We ran sX-LDA on Ca8BiSbTe4Br2 in C222, #21 (remark: doubtful: it includes the strain energy of another functional's geometry) and found that its energy of mixing from Ca4BiTe2Br and Ca4SbTe2Br in the Cccm structure is 0.087 meV/atom.